Calculated properties

When tetragonal Ti2MoCu in P4/mmm, No. 123 is calculated with DFT (PBEsol), the phonon-limited resistivity at 300 K is 28.5 μΩ cm.